ceria (CeO2), Mo-on-Ce substitution by r²SCAN => Bader charge of the Mo atom in charge state +2 2.82 e, Bader charge of the Mo atom in charge state 0 2.53 e